First-principles data

According to hybrid DFT (HSE06), RbZnSbBr6 (#149) has a computed electronic band gap of 3.72 eV.
According to DFT (r2SCAN), ZnInF5 (#15) has a nearest-neighbour bond length d(Zn–F) of 1.98 Å and a nearest-neighbour bond length d(In–F) of 2.02 Å.
According to DFT (r2SCAN), La2In2Ga (#12) has a ⟨V_Bader⟩(La) of 26.4 Å^3, a ⟨V_Bader⟩(In) of 33.1 Å^3 and a ⟨V_Bader⟩(Ga) of 27.1 Å^3.
According to DFT (r2SCAN), CaMgIn6 (#187) has a spectral width of the hyperbolic regime of 0.00 eV and a ⟨ε2^inter⟩ (800–2500 nm) of 77.
At the r²SCAN+U+rVV10 shifted to the HSE06 gap level, K3MnCl7 (P4/mbm) shows a computed absorption edge offset above Eg of 0.03 eV, a direct-transition absorption onset at α = 10 × 10⁴ cm⁻¹ of 2.23 eV, a direct absorption coefficient at 589 nm of 0.00 per μm and an ideal solar cell efficiency for a 0.5 μm thick absorber with direct absorption only of 19.9 %.
According to hybrid DFT (HSE06), Na4TcO5 (#2) has a largest absolute integrated magnetization in any Tc atomic sphere of 0.51 μ_B and a largest absolute integrated magnetization in any O atomic sphere of 0.11 μ_B.
According to DFT (r2SCAN), SrMgAgGe2 (#119) has a G of 40.8 GPa, an elastic modulus of 99.6 GPa, a Poisson's ratio of 0.22, a crystallographic density Dx of 5.48 g cm⁻³, a bulk modulus of 59.3 GPa and a universal elastic anisotropy index of 0.15.
At the DFT (r2SCAN) level, Al(SO4)(OH) (C2/c) shows a stiffness coefficient c46 of 5.5 GPa.